Relaxed structures from a DFT study of N2 adsorbed on aminated monoclinic HfO2(001), with 3.8 bridging NH2 and 3.8 bridging OH per nm²

They can include metastable forms and reference structures, such as a clean host or a free molecule. Learned potentials proposed many of the starting structures, and made any amorphous part.

A slab (H24Hf32N10O64), relaxed in r2SCAN+rVV10 with the first 40 atoms held:
130
Lattice="10.179 0 0 0 10.3684 0 0 0 29" pbc="T T F"
H 4.284 1.05 5.001
H 9.373 1.047 5
H 4.287 6.232 5
H 9.374 6.232 5.001
H 3.098 2.048 5.49
H 8.188 2.046 5.488
H 3.101 7.231 5.486
H 8.187 7.23 5.488
N 3.767 1.36 5.815
N 8.857 1.359 5.814
N 3.769 6.543 5.813
N 8.856 6.543 5.814
O 4.429 3.962 6.258
O 9.518 3.962 6.258
O 4.428 9.146 6.258
O 9.518 9.146 6.258
H 0.518 0.019 6.366
H 5.608 0.019 6.365
H 0.519 5.203 6.365
H 5.607 5.203 6.369
O 1.145 0.739 6.639
O 6.234 0.739 6.64
O 1.146 5.925 6.638
O 6.234 5.923 6.642
Hf 2.993 4.974 7.156
Hf 8.082 4.974 7.157
Hf 2.992 10.159 7.157
Hf 8.082 10.158 7.157
Hf 5.071 2.413 7.383
Hf 10.161 2.412 7.382
Hf 5.071 7.597 7.383
Hf 10.16 7.596 7.383
O 1.775 3.385 7.637
O 6.864 3.384 7.637
O 1.775 8.568 7.637
O 6.864 8.569 7.637
O 3.574 1.24 8.471
O 8.664 1.239 8.471
O 3.574 6.424 8.47
O 8.663 6.423 8.471
O 4.037 3.897 8.776
O 9.129 3.897 8.774
O 4.038 9.082 8.774
O 9.128 9.081 8.774
O 0.783 1.689 9.327
O 5.872 1.69 9.329
O 0.783 6.873 9.328
O 5.87 6.876 9.329
Hf 2.462 2.777 9.659
Hf 7.554 2.776 9.656
Hf 2.464 7.96 9.657
Hf 7.554 7.959 9.656
Hf 4.697 0.223 10.11
Hf 9.787 0.222 10.109
Hf 4.697 5.408 10.111
Hf 9.79 5.405 10.112
O 1.322 4.299 10.375
O 6.412 4.303 10.364
O 1.319 9.482 10.369
O 6.408 9.483 10.367
O 3.127 1.334 11.047
O 8.217 1.332 11.045
O 8.219 6.516 11.047
O 3.126 6.517 11.05
O 3.625 3.841 11.338
O 8.716 3.838 11.329
O 3.623 9.022 11.33
O 8.712 9.023 11.329
O 0.342 0.87 12.011
O 5.425 0.866 12.014
O 0.342 6.052 12.019
O 5.429 6.051 12.015
Hf 7.144 4.945 12.266
Hf 2.063 4.952 12.279
Hf 2.057 10.133 12.267
Hf 7.143 10.132 12.265
Hf 4.287 2.403 12.723
Hf 9.382 2.402 12.718
Hf 4.285 7.583 12.723
Hf 9.372 7.583 12.718
O 5.994 3.448 13.015
O 0.901 3.464 13.035
O 0.885 8.654 13.034
O 5.979 8.651 13.034
O 2.707 1.279 13.612
O 7.805 1.273 13.607
O 2.711 6.464 13.623
O 7.791 6.458 13.61
O 8.281 3.937 13.896
O 3.197 3.95 13.923
O 3.183 9.125 13.897
O 8.273 9.121 13.899
O 4.968 1.805 14.746
O 10.055 1.813 14.751
O 4.956 7.008 14.752
O 10.035 7.006 14.751
Hf 6.776 2.742 14.972
Hf 1.68 2.761 14.986
Hf 1.665 7.943 14.98
Hf 6.767 7.938 14.983
Hf 3.749 0.212 15.222
Hf 8.844 0.207 15.223
Hf 8.835 5.393 15.225
Hf 3.748 5.415 15.268
O 5.622 4.427 15.64
O 0.515 4.448 15.687
O 0.525 9.638 15.701
O 5.609 9.627 15.7
H 6.238 5.143 15.946
H 1.136 5.177 15.971
H 6.234 10.345 15.989
H 1.149 10.356 15.99
O 2.32 1.226 16.14
O 7.407 1.212 16.136
O 2.253 6.399 16.134
O 7.391 6.398 16.137
N 2.98 8.999 16.548
N 2.972 3.819 16.578
N 8.068 3.812 16.553
N 8.074 8.996 16.554
H 3.629 3.116 16.898
H 8.735 3.121 16.876
H 3.664 8.318 16.854
H 8.74 8.304 16.875
H 2.432 4.105 17.386
H 7.543 4.111 17.366
H 2.466 9.288 17.372
H 7.558 9.305 17.37
N 4.663 6.135 17.712
N 4.889 6.29 18.77

A slab (H24Hf32N10O64), relaxed in r2SCAN+rVV10 with the first 40 atoms held:
130
Lattice="10.179 0 0 0 10.3684 0 0 0 29" pbc="T T F"
H 4.284 1.05 5.001
H 9.373 1.047 5
H 4.287 6.232 5
H 9.374 6.232 5.001
H 3.098 2.048 5.49
H 8.188 2.046 5.488
H 3.101 7.231 5.486
H 8.187 7.23 5.488
N 3.767 1.36 5.815
N 8.857 1.359 5.814
N 3.769 6.543 5.813
N 8.856 6.543 5.814
O 4.429 3.962 6.258
O 9.518 3.962 6.258
O 4.428 9.146 6.258
O 9.518 9.146 6.258
H 0.518 0.019 6.366
H 5.608 0.019 6.365
H 0.519 5.203 6.365
H 5.607 5.203 6.369
O 1.145 0.739 6.639
O 6.234 0.739 6.64
O 1.146 5.925 6.638
O 6.234 5.923 6.642
Hf 2.993 4.974 7.156
Hf 8.082 4.974 7.157
Hf 2.992 10.159 7.157
Hf 8.082 10.158 7.157
Hf 5.071 2.413 7.383
Hf 10.161 2.412 7.382
Hf 5.071 7.597 7.383
Hf 10.16 7.596 7.383
O 1.775 3.385 7.637
O 6.864 3.384 7.637
O 1.775 8.568 7.637
O 6.864 8.569 7.637
O 3.574 1.24 8.471
O 8.664 1.239 8.471
O 3.574 6.424 8.47
O 8.663 6.423 8.471
O 4.039 3.897 8.773
O 9.128 3.897 8.774
O 4.04 9.082 8.774
O 9.127 9.081 8.777
O 0.782 1.69 9.328
O 5.872 1.689 9.329
O 0.782 6.874 9.328
O 5.871 6.875 9.328
Hf 2.464 2.775 9.656
Hf 7.554 2.776 9.657
Hf 2.464 7.96 9.655
Hf 7.552 7.961 9.659
Hf 4.701 0.222 10.112
Hf 9.787 0.223 10.111
Hf 4.697 5.407 10.109
Hf 9.786 5.407 10.11
O 1.319 4.299 10.367
O 6.409 4.299 10.368
O 1.322 9.487 10.364
O 6.412 9.484 10.375
O 3.13 1.332 11.047
O 3.128 6.517 11.045
O 8.216 6.519 11.047
O 8.216 1.333 11.05
O 3.622 3.839 11.329
O 8.713 3.839 11.33
O 3.627 9.023 11.329
O 8.715 9.026 11.338
O 0.34 0.868 12.014
O 5.431 0.869 12.019
O 0.336 6.051 12.014
O 5.431 6.054 12.011
Hf 2.054 4.949 12.265
Hf 7.146 4.95 12.267
Hf 2.055 10.13 12.266
Hf 7.152 10.137 12.28
Hf 4.282 2.399 12.718
Hf 9.375 2.4 12.723
Hf 4.293 7.587 12.718
Hf 9.376 7.588 12.723
O 0.89 3.468 13.034
O 5.975 3.47 13.033
O 0.904 8.633 13.015
O 5.99 8.649 13.035
O 2.702 1.275 13.61
O 7.801 1.281 13.623
O 2.716 6.458 13.606
O 7.796 6.465 13.612
O 3.184 3.938 13.898
O 8.272 3.942 13.897
O 3.192 9.122 13.896
O 8.287 9.135 13.923
O 10.058 6.99 14.746
O 4.945 1.822 14.751
O 10.045 1.824 14.752
O 4.966 6.998 14.751
Hf 1.678 2.755 14.982
Hf 6.755 2.76 14.98
Hf 1.686 7.927 14.972
Hf 6.769 7.947 14.987
Hf 3.745 0.209 15.225
Hf 3.755 5.392 15.223
Hf 8.839 5.397 15.222
Hf 8.838 0.232 15.268
O 0.533 9.612 15.64
O 0.52 4.444 15.7
O 5.614 4.455 15.7
O 5.605 9.633 15.687
H 1.149 10.329 15.946
H 1.144 5.162 15.989
H 6.238 5.173 15.99
H 6.225 10.362 15.971
O 2.301 1.215 16.137
O 7.342 1.216 16.134
O 2.318 6.397 16.136
O 7.41 6.412 16.14
N 8.069 3.816 16.547
N 2.984 3.813 16.553
N 2.979 8.998 16.553
N 8.063 9.005 16.579
H 3.65 3.12 16.874
H 8.754 3.135 16.852
H 3.645 8.306 16.876
H 8.719 8.303 16.899
H 2.468 4.121 17.369
H 7.555 4.104 17.372
H 2.453 9.296 17.366
H 7.523 9.29 17.388
N 9.756 0.975 17.702
N 9.987 1.159 18.754

A slab (H24Hf32N10O64), relaxed in r2SCAN+rVV10 with the first 40 atoms held:
130
Lattice="10.179 0 0 0 10.3684 0 0 0 29" pbc="T T F"
H 4.284 1.05 5.001
H 9.373 1.047 5
H 4.287 6.232 5
H 9.374 6.232 5.001
H 3.098 2.048 5.49
H 8.188 2.046 5.488
H 3.101 7.231 5.486
H 8.187 7.23 5.488
N 3.767 1.36 5.815
N 8.857 1.359 5.814
N 3.769 6.543 5.813
N 8.856 6.543 5.814
O 4.429 3.962 6.258
O 9.518 3.962 6.258
O 4.428 9.146 6.258
O 9.518 9.146 6.258
H 0.518 0.019 6.366
H 5.608 0.019 6.365
H 0.519 5.203 6.365
H 5.607 5.203 6.369
O 1.145 0.739 6.639
O 6.234 0.739 6.64
O 1.146 5.925 6.638
O 6.234 5.923 6.642
Hf 2.993 4.974 7.156
Hf 8.082 4.974 7.157
Hf 2.992 10.159 7.157
Hf 8.082 10.158 7.157
Hf 5.071 2.413 7.383
Hf 10.161 2.412 7.382
Hf 5.071 7.597 7.383
Hf 10.16 7.596 7.383
O 1.775 3.385 7.637
O 6.864 3.384 7.637
O 1.775 8.568 7.637
O 6.864 8.569 7.637
O 3.574 1.24 8.471
O 8.664 1.239 8.471
O 3.574 6.424 8.47
O 8.663 6.423 8.471
O 4.037 3.898 8.776
O 9.129 3.897 8.774
O 4.038 9.082 8.774
O 9.128 9.081 8.774
O 0.783 1.69 9.326
O 5.871 1.691 9.329
O 0.783 6.873 9.328
O 5.87 6.876 9.329
Hf 2.462 2.777 9.659
Hf 7.554 2.776 9.656
Hf 2.464 7.96 9.657
Hf 7.554 7.959 9.656
Hf 4.697 0.224 10.11
Hf 9.787 0.223 10.109
Hf 4.697 5.408 10.111
Hf 9.79 5.405 10.112
O 1.322 4.299 10.375
O 6.412 4.303 10.364
O 1.319 9.482 10.369
O 6.409 9.484 10.367
O 3.127 1.335 11.047
O 8.217 1.333 11.045
O 3.126 6.518 11.05
O 8.219 6.517 11.047
O 3.625 3.842 11.338
O 8.717 3.839 11.329
O 3.623 9.023 11.33
O 8.712 9.023 11.329
O 0.342 0.871 12.011
O 5.425 0.867 12.014
O 0.342 6.053 12.018
O 5.429 6.052 12.015
Hf 7.145 4.946 12.266
Hf 2.063 4.953 12.279
Hf 2.057 10.134 12.267
Hf 7.143 10.133 12.265
Hf 4.287 2.404 12.723
Hf 9.382 2.403 12.718
Hf 4.285 7.584 12.723
Hf 9.372 7.584 12.718
O 5.994 3.449 13.015
O 0.901 3.465 13.035
O 0.885 8.655 13.033
O 5.979 8.652 13.034
O 2.707 1.28 13.612
O 7.806 1.274 13.607
O 2.711 6.465 13.623
O 7.791 6.459 13.61
O 8.281 3.938 13.896
O 3.197 3.951 13.923
O 3.183 9.126 13.897
O 8.273 9.122 13.898
O 4.968 1.806 14.746
O 10.055 1.814 14.751
O 4.956 7.009 14.752
O 10.035 7.007 14.751
Hf 6.776 2.743 14.972
Hf 1.68 2.763 14.987
Hf 1.665 7.944 14.98
Hf 6.768 7.94 14.982
Hf 3.749 0.213 15.222
Hf 8.844 0.208 15.223
Hf 8.835 5.394 15.225
Hf 3.748 5.416 15.268
O 5.622 4.428 15.64
O 0.515 4.449 15.687
O 0.524 9.639 15.7
O 5.609 9.628 15.7
H 6.239 5.145 15.946
H 1.136 5.178 15.971
H 6.233 10.347 15.989
H 1.148 10.357 15.99
O 2.32 1.228 16.14
O 7.407 1.213 16.136
O 2.253 6.4 16.133
O 7.39 6.399 16.137
N 2.979 9 16.547
N 2.973 3.821 16.579
N 8.068 3.814 16.553
N 8.073 8.997 16.553
H 3.629 3.119 16.899
H 8.735 3.122 16.876
H 3.664 8.32 16.853
H 8.739 8.304 16.874
H 2.433 4.107 17.387
H 7.542 4.112 17.366
H 2.466 9.29 17.372
H 7.558 9.306 17.369
N 4.667 6.161 17.703
N 4.901 6.346 18.755
